{"formula": "orthorhombic Ir4VNb2TaGe4", "sg": "Pmm2", "case": "element: Ir", "xc": "r²SCAN", "spread of ¹⁹³Ir Mössbauer isomer shifts between sites (max − min) [mm/s]": 0.05}